{"formula": "ordered SrBr0.5Cl1.5", "sg": "#115", "xc": "HSE06 hybrid DFT", "remark": "doubtful: it includes the strain energy of another functional's geometry", "energy of mixing from SrCl2 and SrBr2 in the Fm-3m structure [meV/atom]": 12.10}